Calculations on the point defect Ta_{Hf} in monoclinic hafnia in No. 14 (N↑ − N↓ equivalent to 1 μB at q = 0 and 2 μB at q = -1) with HSE06 (remark: such barriers missed their lab check, and real ones can be far lower) yield a classical barrier to electron trapping by the defect in charge state 0, from configuration-coordinate curves of 0.02 eV and a nonradiative electron capture barrier in the Marcus approximation, charge state 0 before capture of 0.02 eV.
Calculations on an O atom (bonded to 3 In and 1 Zn; 3.36 Å from the defect) at interstitial H (charge -1; as a hydroxyl; nearest metals In at 2.2 Å, Zn at 2.4 Å, Zn at 2.5 Å, In at 2.5 Å and In at 2.9 Å) in amorphous In-Ga-Zn oxide (In:Ga:Zn = 5:1:6) with HSE06 on r²SCAN geometries (remark: such values missed their lab check; a learned potential made the glass; metals trap two of the electrons, and in HSE06 such forms are almost never as stable as charge +1; includes a lasting rearrangement of the glass) yield a ¹⁷O quadrupolar coupling constant C_Q of -1.68 MHz.
Calculations on an In atom (bonded to 5 O at 2.08 to 2.21 Å) in amorphous In-Ga-O with In:Ga = 1:2 (melt-quench model no. 2, without defects) with r²SCAN with semicore states (remark: such values missed their lab check, which had only other elements; a learned potential made the glass; the sign means little, as η is near 1) yield a ¹¹⁵In quadrupolar coupling constant C_Q of 228 MHz.
With LAK on r²SCAN geometries, we obtain for an In atom (bonded to 6 O; 3.85 Å from the defect) at an O vacancy holding one H (charge +1; as H on metal; the missing O was bonded to 1 In, 1 Ga and 2 Zn; nearest metals Ga at 1.9 Å, Zn at 2.0 Å, Zn at 2.4 Å, In at 2.8 Å and Zn at 3.6 Å) in a-In–Ga–Zn–O with cation ratio In:Ga:Zn = 1:3:6 (remark: such values missed their lab check, which had only other elements; a learned potential made the glass; the sign means little, as η is near 1) a ¹¹⁵In quadrupolar coupling constant C_Q of -173 MHz.
With HSE06, we obtain for the point defect Au_{i} in 4H-silicon carbide in No. 186 (remark: a lower state may be missing; a further charge may be stable; this method missed its lab check) a minimum stable charge state of -1 e.
With ωB97M-V//ωB97X-D3(BJ), we obtain for gaseous ZnMe(vinyl) (name: methyl(vinyl)zinc) a C 2p character of the orbital vacated on vertical ionization of 78 %, a H 1s character of the orbital vacated on vertical ionization of 10 %, a C 2s character of the orbital vacated on vertical ionization of 8 %, a proportion of the orbital vacated on vertical ionisation lying outside the occupied shells of the free atoms of 5 % and an RMS radius of the orbital vacated by vertical ionization of 2.2 Å.
With HSE06 (partly with r²SCAN force constants) + T-matrix and Boltzmann transport, we obtain for the point defect Zr_{Zn} in zinc(II) oxide (charge state +2, free-carrier scattering neglected, defect concentration 1 × 10²⁰ cm⁻³, directionally averaged) (remark: the same calculation in r2SCAN missed its lab check on dopants that give free carriers; the defect's scattering is probably a little low; the change in the bonds probably reaches beyond the atoms calculated) a phononic thermal conductivity k_ph at 200 K of 49.2 W/m-K, a phononic thermal conductivity k_ph at 400 K of 25.5 W/m-K and a phononic thermal conductivity k_ph at 600 K of 16.9 W/m-K.
Calculations on the coherent (111) twin boundary in cubic gallium(III) arsenide in No. 216 (rotational twin, in-plane biaxial tension, ε = +2%, periodic array with 36 Å spacing) with HSE06 on r²SCAN geometries (remark: not checked against measurements) yield a calculated band gap of the unfaulted crystal of 0.952 eV.
With harmonic transition-state theory on RPBE//rev-vdW-DF2, we obtain for the reaction Al(CH3CH(CH2)CH3)* → Al* + CH3CH(CH2)CH3* on Al-terminated θ-CuAl2(001) (remark: the saddle has no imaginary mode on a rigid slab) a base-10 logarithm of the forward reaction rate constant in s⁻¹ at 200 °C of 7.1, a base-10 logarithm of the forward reaction rate constant in s⁻¹ at 300 °C of 7.9, a base-10 logarithm of the forward reaction rate constant in s⁻¹ at 400 °C of 8.6 and a lg(k_rev/s⁻¹) at 300 °C, site-normalised, unit coverages of 6.9.
With HSE06 on r²SCAN geometries, we obtain for a Zn atom (neighbours O at 1.90, 1.92 and 1.93 Å; nearest metal Zn at 2.94 Å; 2.36 Å from the defect) at an O vacancy (charge +1; the missing O was bonded to 4 Zn; nearest metals Zn at 1.8 Å, Zn at 2.4 Å, Zn at 2.5 Å, Zn at 2.5 Å and Ga at 3.2 Å) in amorphous Ga-Zn-O with Ga:Zn = 1:2 (remark: not checked against measurements; a learned potential made the glass; the isotropic part lacks core polarization; this form is never the stable one in HSE06) a ⁶⁷Zn Fermi contact coupling constant of 34.5 MHz, a principal ⁶⁷Zn hyperfine coupling constant of smallest magnitude of 28.4 MHz, a ⁶⁷Zn HFC tensor principal value of intermediate magnitude of 30.9 MHz and a largest-magnitude principal component of the zinc-67 hyperfine interaction of 44.2 MHz.
Calculations on Cr on B's site in h-BN in P63/mmc (in the growth that favours it most, with chemical potentials relative to the elements of -0.85 eV for Cr and -1.77 eV for B) with r²SCAN+rVV10 with HSE06 band edges (remark: not converged with the cell's size; not checked against measurements) yield a formation energy at the VBM for charge state +1 of 1.63 eV, a formation energy at the VBM for charge state 0 of 3.84 eV, a formation energy at the VBM for charge state -1 of 8.25 eV, a formation energy at the VBM for charge state -2 of 13.76 eV and an E_form (E_F at midgap) of 3.84 eV.
With HSE06, we obtain for Sc_Mo in free-standing monolayer 2H-MoTe2 (remark: such sites, shapes and spins missed their lab check) a nearest-neighbour Sc–Te distance in charge state +1 of 2.82 Å, a Bader net charge on scandium in charge state +1 of 1.59 e, a nearest-neighbour Sc–Te distance in charge state 0 of 2.83 Å, a Bader net charge on scandium in charge state 0 of 1.59 e, a nearest-neighbour Sc–Te distance in charge state -1 of 2.82 Å and a Bader net charge on scandium in charge state -1 of 1.58 e.